At the mBJ level, BaCaHf2O6 (space group Pmm2) (remark: doubtful) shows a hole mass (harmonic mean over directions) of 1.855 m_e.